First-principles data

Formula; Symmetry; Case; Method; Remark; Result
pristine Mo(110) slab; -; "band of the in-plane vibration of H bonded to three Mo (mixed with the up-and-down vibration of H bonded to three Mo; 2 modes per cell) at the reacting site after the step OMe* → H2C=O* + H* (earlier: OMe is adsorbed alone), cell area 1.1 nm²"; r2SCAN+rVV10; "not checked against measurements; the product may have lower forms"; absolute IR intensity A per cell (E-field perpendicular to the surface) 0.4 km/mol
purple gold; Fm-3m; Br_i migration, at the energy maximum along the 3D migration pathway, 5 Al and 2 Au around Br, host Al pushed off regular sites; DFT (r2SCAN); rough, from a coarse k-mesh; trace of the relaxation volume tensor 28.7 Å3
Si(110), with one F on each top Si atom; -; etch step (*Si)(*SiF)2SiF + F2(g) → (*SiF)2SiF2 + *SiF (F2 breaking the Si-Si back bond), 1.25 nm² cell; RPBE//r2SCAN+rVV10; not checked against measurements; ΔE (separated reactants → product) -6.44 eV
dimolybdenum carbide; Pbcn; Cl trapped at a vacancy of Mo, Cl in V_Mo (3 Mo, 4 C nearby), displaced host C, solution energy with vacancy formation, μ_Cl from Cl2(g), μ_Mo = elemental Mo; RPBE on rescaled r2SCAN geometries; not checked against measurements; "solution energy without ZPE correction 3.86 eV; ΔE_sol (with r2SCAN ZPE correction) 3.90 eV"
luzonite Ga3AlAs4; P-43m; Pt on Al's site, an ordered alloy; DD-RSH-CAM; a lower state may be missing; "zero-phonon transition energy for electron capture by the q = 0 defect 1.05 eV; structural relaxation energy after a defect of charge 0 captures an electron 0.17 eV; average phonon energy for electron capture in charge state 0 20 meV; lower limit of the Huang-Rhys parameter for electron capture at q = 0 8.4; classical electron capture barrier for charge state 0 1.11 eV; PL peak position for radiative electron capture by the 0 charge state 0.88 eV"
hafnon (hafnium orthosilicate); -; N_O–Al_Si pair, charge +1, spin 1/2, about C1 symmetry, nucleus: Hf with 7 O at 2.01 to 2.43 Å and 1 N at 2.15 Å, 2.15 Å from the atom with the most spin; hybrid DFT (HSE06); "this charge is never the stable one; the isotropic part lacks core polarization"; "principal component of A(¹⁷⁷Hf) with the smallest absolute value -13.1 MHz; intermediate-magnitude principal value of the ¹⁷⁷Hf hyperfine tensor -14.5 MHz; largest-magnitude principal value of the ¹⁷⁷Hf hyperfine tensor -16.1 MHz"
Ru(0001), with a quarter layer of O in hcp hollows (2×2); -; "C atom (in a molecule with no bond to the surface; bonded to 3 H and Si; 1.5 Å above the adsorbate-free surface's top heavy atom) of intact adsorbed SiMe3(OMe), coverage 0.99 per nm²"; PBEsol ΔSCF on r2SCAN+rVV10 geometries; its lab check passed, but had no case like this; C 1s binding energy (referenced to the Fermi level, calibrated to one measured line) 283.80 eV
alpha-quartz SiO2; P3221; Hf on Si's site next to Zr on Si's site, charge +1, spin 1/2, about C1 symmetry, nucleus: Si with 4 O at 1.59 to 1.63 Å, 3.53 Å from the atom with the most spin; hybrid DFT (HSE06); the isotropic part lacks core polarization; "²⁹Si HFC A_xx (principal value of smallest magnitude) 2.04 MHz; ²⁹Si hyperfine parameter A_2 (principal values ordered by magnitude) 3.01 MHz; largest-magnitude principal value of the ²⁹Si hyperfine tensor 3.36 MHz"
bare monoclinic ZrO2(-111); -; reaction InMe3 → InMe2* + Me* (dissociative adsorption), 1.33 nm² cell; HSE06-D3(BJ)//r2SCAN+rVV10; "r2SCAN+rVV10 missed its lab check on barriers; the saddle may be that of another motion"; "barrier height ΔE‡ referenced to the adsorbed reactant state 0.31 eV; E_TS relative to the separated reactants -1.31 eV; reverse barrier 0.13 eV"
4H-silicon carbide; -; Cl_C–C_Si pair, at the hexagonal C site and the quasi-cubic Si site, total magnetic moment 0 μB (charge +3) and 1 μB (charge +2), metastable state of charge +2; DD-r2SCAN; such values missed their lab check; "free-to-bound emission linewidth at 0 K (electron capture in charge state +3) 0.41 eV; full width at half maximum of the emission band at 0 K for hole capture at charge +2 0.45 eV"
bare Ta(110); -; ordered monolayer of the alkyne C20H38 (R-C≡CH → RCC* + ½ H2, R = octadecyl); optB88-vdW on rev-vdW-DF2 geometries; this kind of calculation missed its lab check; surface coverage that minimizes the energy per molecule (out of 3.72, 4.35 and 5.21) 4.35 molecules/nm²
a-InZnO (In:Zn = 2:1); -; "O atom (bonded to 3 In and 1 Zn; 3.17 Å from the defect) at interstitial H (charge +1; as a hydroxyl; nearest metals In at 2.6 Å, Zn at 2.6 Å, In at 2.7 Å, In at 2.7 Å and In at 3.0 Å)"; DFT (r2SCAN); "such values missed their lab check; a learned potential made the glass; includes a lasting rearrangement of the glass"; "oxygen-17 quadrupolar coupling C_Q 2.43 MHz; quadrupolar asymmetry 0.73"